First-principles data

[r2SCAN+rVV10] Hf2Bi (C2/m): density = 13.08 g/cm³, energy above competing phases = 67 meV/atom, cohesive energy = 5.48 eV/atom, states at Fermi level = 0.68 per eV per atom
[DFT (r2SCAN)] SrCaZnF6 (Cmc21): density = 4.14 g/cm³, energy above competing phases = 22 meV/atom, cohesive energy = 4.85 eV/atom
[DFT (r2SCAN)] orthorhombic Ir1 Si2 (Cmce): density = 9.37 g/cm³, energy above competing phases = 69 meV/atom, cohesive energy = 6.00 eV/atom, states at Fermi level = 0.15 per eV per atom
[r2SCAN+rVV10] rhombohedral F6 Pb1 Sn1 (R-3): density = 6.95 g/cm³, energy above competing phases = -50 meV/atom, cohesive energy = 4.22 eV/atom
[DFT (r2SCAN)] PKU-5 (Al4B6O15): density = 2.80 g/cm³, energy above competing phases = -7 meV/atom, cohesive energy = 6.65 eV/atom
[r2SCAN+rVV10] rhombohedral Br1 I3 Pb2 (R3m): density = 6.03 g/cm³, energy above competing phases = 53 meV/atom, cohesive energy = 2.77 eV/atom
[r2SCAN+D4] trigonal Al2 Se1 Te1 (P-3m1): density = 3.83 g/cm³, energy above competing phases = 51 meV/atom
[r2SCAN+rVV10] rhombohedral C6 Hf9 Pb4 (R-3m): density = 13.05 g/cm³, energy above competing phases = 35 meV/atom, cohesive energy = 7.08 eV/atom, states at Fermi level = 0.35 per eV per atom
[DFT-PBEsol] hexagonal Ga1 Nd1 Zn1 (P63mc): density = 7.36 g/cm³, states at Fermi level = 0.14 per eV per atom
[DFT (r2SCAN)] K2NiF4-type Ba2ZrO4: density = 6.02 g/cm³, energy above competing phases = -9 meV/atom, cohesive energy = 6.40 eV/atom
[DFT (r2SCAN)] orthorhombic Cu4 Ge4 Nd3 (Immm): density = 7.86 g/cm³, energy above competing phases = 15 meV/atom, states at Fermi level = 0.21 per eV per atom
[DFT (r2SCAN)] cubic Au2 Pa1 Sn1 (Fm-3m): density = 14.19 g/cm³, cohesive energy = 4.54 eV/atom
[DFT (r2SCAN)] tetragonal Ir1 Lu1 Si3 (I4mm): density = 9.03 g/cm³, energy above competing phases = 45 meV/atom, cohesive energy = 5.83 eV/atom, states at Fermi level = 0.23 per eV per atom
[DFT (r2SCAN)] trigonal Gd1 O8 Rb3 V2 (P-3m1): density = 4.31 g/cm³, energy above competing phases = -27 meV/atom, cohesive energy = 5.51 eV/atom
[DFT-PBE] trigonal Ni9 S10 (P-3m1): density = 4.44 g/cm³, energy above competing phases = 51 meV/atom, cohesive energy = 4.19 eV/atom, states at Fermi level = 0.91 per eV per atom
[DFT (r2SCAN)] rhombohedral Ag2 Be1 Cl4 (R-3): density = 3.35 g/cm³, cohesive energy = 3.14 eV/atom
[DFT (r2SCAN)] hexagonal B4 Ir3 Li1 (P63/m): density = 12.64 g/cm³, cohesive energy = 6.26 eV/atom, states at Fermi level = 0.284 per eV per atom
[r2SCAN+rVV10] rock-salt NbC (Fm-3m): density = 7.78 g/cm³, energy above competing phases = -5 meV/atom, cohesive energy = 7.91 eV/atom, states at Fermi level = 0.35 per eV per atom; vs experimental value: density 7.79 g/cm³ (NaCl type, X-ray density), cohesive energy 1570 kJ/mol, or 8.136 eV per atom (B1)
[r2SCAN+rVV10] orthorhombic Br1 Cl1 Nb2 O4 (Pmn21): density = 4.57 g/cm³, energy above competing phases = 7 meV/atom, cohesive energy = 5.91 eV/atom
[DFT (r2SCAN)] trigonal Al5 Sr4 (P-3m1): density = 3.12 g/cm³, energy above competing phases = 34 meV/atom, cohesive energy = 3.04 eV/atom, states at Fermi level = 0.64 per eV per atom
[DFT (r2SCAN)] trigonal B1 Hf2 Pb2 (P-3m1): density = 11.89 g/cm³, energy above competing phases = 188 meV/atom, cohesive energy = 5.17 eV/atom, states at Fermi level = 0.75 per eV per atom
[DFT (r2SCAN)] Th4Ni4Sn4H (R3m), no spin: density = 9.53 g/cm³, cohesive energy = 5.09 eV/atom, states at Fermi level = 0.449 per eV per atom
[DFT (r2SCAN)] orthorhombic P2 Pt3 (Pccn): density = 13.24 g/cm³, energy above competing phases = 77 meV/atom, cohesive energy = 5.24 eV/atom, states at Fermi level = 0.29 per eV per atom
[DFT (r2SCAN)] cubic Be2 Os1 Pt1 (Fm-3m): density = 15.18 g/cm³, energy above competing phases = 158 meV/atom, cohesive energy = 5.71 eV/atom, states at Fermi level = 0.65 per eV per atom
[DFT (r2SCAN)] hexagonal Cu1 K1 Se1 (P63/mmc): density = 4.18 g/cm³, energy above competing phases = 13 meV/atom, cohesive energy = 3.23 eV/atom
[r2SCAN+rVV10] Zn2OF2 (P-3m1): density = 5.73 g/cm³, energy above competing phases = 95 meV/atom, cohesive energy = 3.74 eV/atom
[r2SCAN+rVV10] chalcopyrite ZnSnP2 (I-42d): density = 4.56 g/cm³, energy above competing phases = -31 meV/atom, cohesive energy = 3.32 eV/atom; vs experimental value: density 4.52 g/cm³ (chalcopyrite, 298 K, X-ray)
[r2SCAN+rVV10] cubic Be5 Pt1 (F-43m): density = 7.56 g/cm³, energy above competing phases = -148 meV/atom, cohesive energy = 4.73 eV/atom
[DFT (r2SCAN)] tetragonal Au2 O1 Zr6 (I4/mmm): density = 9.15 g/cm³, energy above competing phases = 13 meV/atom, cohesive energy = 5.83 eV/atom, states at Fermi level = 0.57 per eV per atom
[DFT-PBE] hexagonal Li1 Pt1 (P63/mmc): density = 12.05 g/cm³, energy above competing phases = -123 meV/atom, cohesive energy = 4.19 eV/atom, states at Fermi level = 0.30 per eV per atom
[DFT (r2SCAN)] Y(SH)S (P21/m): density = 3.34 g/cm³, energy above competing phases = 7 meV/atom, cohesive energy = 4.65 eV/atom
[DFT (r2SCAN)] rhombohedral Cl4 N3 Na5 (R-3m): density = 2.09 g/cm³, energy above competing phases = 8 meV/atom, cohesive energy = 3.51 eV/atom